{"compound": "YZnInTe3", "space_group": "Cmcm", "method": "r2SCAN+rVV10", "first-step mass loss due to Te release [%]": 9.8}
{"compound": "BiGaMgTe", "space_group": "Pmm2, no. 25", "method": "r2SCAN+rVV10", "first-step mass loss due to Te release [%]": 29.6}